DFT results

Cs5Br2Cl3 (space group C2/m) | r²SCAN+SOC | VB spin splitting: 0.00 meV | α (VB spin splitting): 0.00 eV Å | magnitude of the conduction-band spin splitting: 0.00 meV | spin-splitting parameter α of the conduction band: 0.00 eV Å
C$_{4}$H$_{16}$Cd$_{2}$O$_{15}$S (space group C2/c) | r²SCAN+SOC | VB spin splitting: 0.00 meV | α (VB spin splitting): 0.00 eV Å | magnitude of the conduction-band spin splitting: 0.00 meV | spin-splitting parameter α of the conduction band: 0.00 eV Å